Computed values

- Hg3Cs2Se4 (No. 72): r²SCAN+rVV10 incompressibility 25 GPa